α-aluminium oxide [R-3c], substitutional F on the O site paired with substitutional F on the O site, charge -1, spin 1/2, about C1 symmetry, nucleus: O with 4 Al at 1.80 to 2.06 Å, 2.97 Å from the atom with the most spin by PBEsol on HSE06 geometries (remark: this charge is never the stable one) -> isotropic hyperfine parameter a for ¹⁷O -84.6 MHz, ¹⁷O dipolar hyperfine coupling T (A∥ = a_iso + 2T) -7.71 MHz, Voronoi spin population of the atom 0.064 electrons
monoclinic gallia, substitutional Li on the Ga site paired with substitutional N on the O site, charge 0, spin 1/2, on the O site with 3 Ga at a mean 1.91 Å and the Ga site with 6 O at a mean 2.00 Å, about C1 symmetry, nucleus: O with 1 N at 1.36 Å and 1 Ga at 1.96 Å, 1.36 Å from the atom with the most spin by PBEsol on HSE06 geometries -> isotropic hyperfine parameter a for ¹⁷O -13.3 MHz, ¹⁷O dipolar hyperfine coupling T (A∥ = a_iso + 2T) -42.4 MHz, ¹⁷O quadrupolar coupling constant C_Q -10.4 MHz, Voronoi spin population of the atom 0.245 electrons
magnesia [Fm-3m], substitutional Ga on the Mg site paired with the Mg vacancy, charge 0, spin 1/2, about Cs symmetry, nucleus: O with 5 Mg at 2.13 to 2.23 Å, with the most spin by r2SCAN on HSE06 geometries (remark: HSE06, which gave the structure, may spread the hole too far; in a test radical the isotropic part was over 25% off the all-electron value) -> isotropic hyperfine parameter a for ¹⁷O -76.3 MHz, ¹⁷O dipolar hyperfine coupling T (A∥ = a_iso + 2T) -90.2 MHz
zinc-blende InP [F-43m], O on P's site next to interstitial H, charge +1, spin 1/2, about C3v symmetry, nucleus: O with 1 H at 0.99 Å and 3 In at 2.39 to 2.41 Å, part of the defect, 0.99 Å from the atom with the most spin by r2SCAN on HSE06 geometries (remark: this charge is never the stable one; in a test radical the isotropic part was over 25% off the all-electron value) -> isotropic hyperfine parameter a for ¹⁷O -120 MHz, ¹⁷O dipolar hyperfine coupling T (A∥ = a_iso + 2T) -9.73 MHz